DFT results

aluminum orthoarsenate (AlAsO₄) [Cmcm], at the lattice parameters of AlNbO₄; DFT-HSE06; theoretical band gap: 3.95 eV
Cu1 Sb3 Sr2 Zn2 [P6₃/mmc]; DFT-r2SCAN; volume: 26.9 Å³ per atom